{"compound": "orthorhombic Ca3FeN3(1 1 0) surface", "space_group": "Cmcm", "system": "12.8 Å film", "method": "vdW-DF-cx", "net magnetic moment μ [μB per atom]": 0.40}